DFT results

Calculations on Ti16Zn15MgO48 (R3, no. 146) with HSEsol yield a theoretical band gap of 4.63 eV.